Calculated properties

r2SCAN with spin–orbit coupling run on ScGaO₃ (space group P6₃/mmc, No. 194) finished: spin-orbit-induced spin splitting in the valence band = 0.00 meV, valence-band spin-splitting strength αv = 0.00 eV Å, conduction band spin-splitting energy = 0.00 meV, conduction-band spin-splitting coefficient α = 0.00 eV Å
r2SCAN with spin–orbit coupling run on Ba4Si3Br2 (space group P21/c) finished: spin-orbit-induced spin splitting in the valence band = 0.00 meV, valence-band spin-splitting strength αv = 0.00 eV Å, conduction band spin-splitting energy = 0.00 meV, conduction-band spin-splitting coefficient α = 0.00 eV Å
r2SCAN with spin–orbit coupling run on CsAg₂PSe₄ (space group I222, No. 23) finished: spin-orbit-induced spin splitting in the valence band = 0.00 meV, valence-band spin-splitting strength αv = 0.08 eV Å, conduction band spin-splitting energy = 0.00 meV
r2SCAN with spin–orbit coupling run on MgPSeS₂ (space group C2/m, No. 12) finished: spin-orbit-induced spin splitting in the valence band = 0.00 meV, valence-band spin-splitting strength αv = 0.00 eV Å, conduction band spin-splitting energy = 0.00 meV, conduction-band spin-splitting coefficient α = 0.00 eV Å
r2SCAN with spin–orbit coupling run on K₂AuAt (space group P2₁/m, No. 11) finished: spin-orbit-induced spin splitting in the valence band = 0.00 meV, valence-band spin-splitting strength αv = 0.00 eV Å, conduction band spin-splitting energy = 0.00 meV, conduction-band spin-splitting coefficient α = 0.00 eV Å
r2SCAN with spin–orbit coupling run on C₁₁H₁₄Cl₃NO₃ (space group P2₁, No. 4) finished: spin-orbit-induced spin splitting in the valence band = 0.00 meV, conduction band spin-splitting energy = 0.00 meV
r2SCAN with spin–orbit coupling run on Y₉InSi₃S₂₁ (space group R3, No. 146) finished: spin-orbit-induced spin splitting in the valence band = 10 meV, valence-band spin-splitting strength αv = 0.10 eV Å, conduction band spin-splitting energy = 0.00 meV
r2SCAN with spin–orbit coupling run on Li₂Ga₇ (space group Cm, No. 8) finished: spin-orbit-induced spin splitting in the valence band = 0.00 meV, valence-band spin-splitting strength αv = 0.09 eV Å, conduction band spin-splitting energy = 0.00 meV
r2SCAN with spin–orbit coupling run on Sc2OBr3 (space group C2/m) finished: spin-orbit-induced spin splitting in the valence band = 0.00 meV, valence-band spin-splitting strength αv = 0.00 eV Å, conduction band spin-splitting energy = 0.00 meV, conduction-band spin-splitting coefficient α = 0.00 eV Å
r2SCAN with spin–orbit coupling run on Al₂MoO₄(SeO₃)₂ (space group Pnma, No. 62) finished: spin-orbit-induced spin splitting in the valence band = 0.00 meV, valence-band spin-splitting strength αv = 0.00 eV Å, conduction band spin-splitting energy = 0.00 meV, conduction-band spin-splitting coefficient α = 0.00 eV Å
r2SCAN with spin–orbit coupling run on Na₈SnP₄ (space group Fd-3m, No. 227) finished: spin-orbit-induced spin splitting in the valence band = 0.00 meV, valence-band spin-splitting strength αv = 0.00 eV Å, conduction band spin-splitting energy = 0.00 meV, conduction-band spin-splitting coefficient α = 0.00 eV Å
r2SCAN with spin–orbit coupling run on C₅H₇Cl₂NO₂ (space group P2₁/c, No. 14) finished: spin-orbit-induced spin splitting in the valence band = 0.00 meV, valence-band spin-splitting strength αv = 0.00 eV Å, conduction band spin-splitting energy = 0.00 meV, conduction-band spin-splitting coefficient α = 0.00 eV Å
r2SCAN with spin–orbit coupling run on NaGeSe2 (space group P2/m) finished: spin-orbit-induced spin splitting in the valence band = 0.00 meV, valence-band spin-splitting strength αv = 0.00 eV Å, conduction band spin-splitting energy = 0.00 meV, conduction-band spin-splitting coefficient α = 0.00 eV Å
r2SCAN with spin–orbit coupling run on C13H12N4O7 (space group P-1) finished: spin-orbit-induced spin splitting in the valence band = 0.00 meV, valence-band spin-splitting strength αv = 0.00 eV Å, conduction band spin-splitting energy = 0.00 meV, conduction-band spin-splitting coefficient α = 0.00 eV Å
r2SCAN with spin–orbit coupling run on MoN₂ (space group P-6m2, No. 187) finished: spin-orbit-induced spin splitting in the valence band = 110 meV, conduction band spin-splitting energy = 6 meV
r2SCAN with spin–orbit coupling run on AgAuSe (space group Cc) finished: spin-orbit-induced spin splitting in the valence band = 37 meV, conduction band spin-splitting energy = 40 meV
r2SCAN with spin–orbit coupling run on C₁₅H₁₇ClN₂O (space group P-1, No. 2) finished: spin-orbit-induced spin splitting in the valence band = 0.00 meV, valence-band spin-splitting strength αv = 0.00 eV Å, conduction band spin-splitting energy = 0.00 meV, conduction-band spin-splitting coefficient α = 0.00 eV Å
r2SCAN with spin–orbit coupling run on C₁₃H₄O₂S₅ (space group P-1, No. 2) finished: spin-orbit-induced spin splitting in the valence band = 0.00 meV, valence-band spin-splitting strength αv = 0.00 eV Å, conduction band spin-splitting energy = 0.00 meV, conduction-band spin-splitting coefficient α = 0.00 eV Å
r2SCAN with spin–orbit coupling run on LaTiTa₃O₁₁ (space group C2, No. 5) finished: spin-orbit-induced spin splitting in the valence band = 0.00 meV, valence-band spin-splitting strength αv = 0.06 eV Å, conduction band spin-splitting energy = 64 meV
r2SCAN with spin–orbit coupling run on Sc₆CrO₁₂ (space group R-3, No. 148) finished: spin-orbit-induced spin splitting in the valence band = 0.00 meV, valence-band spin-splitting strength αv = 0.00 eV Å, conduction band spin-splitting energy = 0.00 meV, conduction-band spin-splitting coefficient α = 0.00 eV Å
r2SCAN with spin–orbit coupling run on C₁₄H₁₀CdN₁₂S₂ (space group P2₁/c, No. 14) finished: spin-orbit-induced spin splitting in the valence band = 0.00 meV, valence-band spin-splitting strength αv = 0.00 eV Å, conduction band spin-splitting energy = 0.00 meV, conduction-band spin-splitting coefficient α = 0.00 eV Å
r2SCAN with spin–orbit coupling run on Ba4Si2Te5Se3 (space group P1) finished: spin-orbit-induced spin splitting in the valence band = 0.00 meV, conduction band spin-splitting energy = 5 meV
r2SCAN with spin–orbit coupling run on C14H12BrNO2 (space group Pc) finished: spin-orbit-induced spin splitting in the valence band = 0.00 meV, conduction band spin-splitting energy = 0.00 meV
r2SCAN with spin–orbit coupling run on CaAlF5 (space group Immm) finished: spin-orbit-induced spin splitting in the valence band = 0.00 meV, valence-band spin-splitting strength αv = 0.00 eV Å, conduction band spin-splitting energy = 0.00 meV, conduction-band spin-splitting coefficient α = 0.00 eV Å
r2SCAN with spin–orbit coupling run on Ba₂Ca₃Sb₄ (space group P2₁/c, No. 14) finished: spin-orbit-induced spin splitting in the valence band = 0.00 meV, valence-band spin-splitting strength αv = 0.00 eV Å, conduction band spin-splitting energy = 0.00 meV, conduction-band spin-splitting coefficient α = 0.00 eV Å
r2SCAN with spin–orbit coupling run on C₄H₆AgN₃ (space group I-42d, No. 122) finished: spin-orbit-induced spin splitting in the valence band = 0.00 meV, conduction band spin-splitting energy = 0.00 meV
r2SCAN with spin–orbit coupling run on Ra₂Sc₂O₅ (space group Pbam, No. 55) finished: spin-orbit-induced spin splitting in the valence band = 0.00 meV, valence-band spin-splitting strength αv = 0.00 eV Å, conduction band spin-splitting energy = 0.00 meV, conduction-band spin-splitting coefficient α = 0.00 eV Å
r2SCAN with spin–orbit coupling run on La(SeO₃)F (space group P2₁/m, No. 11) finished: spin-orbit-induced spin splitting in the valence band = 0.00 meV, valence-band spin-splitting strength αv = 0.00 eV Å, conduction band spin-splitting energy = 0.00 meV, conduction-band spin-splitting coefficient α = 0.00 eV Å
r2SCAN with spin–orbit coupling run on Rb₃Ta₂NCl₁₀ (space group I4/mmm, No. 139) finished: spin-orbit-induced spin splitting in the valence band = 0.00 meV, valence-band spin-splitting strength αv = 0.00 eV Å, conduction band spin-splitting energy = 0.00 meV, conduction-band spin-splitting coefficient α = 0.00 eV Å
r2SCAN with spin–orbit coupling run on Hg(NO₃)(OH) (space group P2₁/c, No. 14) finished: spin-orbit-induced spin splitting in the valence band = 0.00 meV, valence-band spin-splitting strength αv = 0.00 eV Å, conduction band spin-splitting energy = 0.00 meV, conduction-band spin-splitting coefficient α = 0.00 eV Å
r2SCAN with spin–orbit coupling run on Sc2Se2S (space group Immm) finished: spin-orbit-induced spin splitting in the valence band = 0.00 meV, valence-band spin-splitting strength αv = 0.00 eV Å, conduction band spin-splitting energy = 0.00 meV, conduction-band spin-splitting coefficient α = 0.00 eV Å
r2SCAN with spin–orbit coupling run on KMgGaF₆ (space group Imma, No. 74) finished: spin-orbit-induced spin splitting in the valence band = 0.00 meV, valence-band spin-splitting strength αv = 0.00 eV Å, conduction band spin-splitting energy = 0.00 meV, conduction-band spin-splitting coefficient α = 0.00 eV Å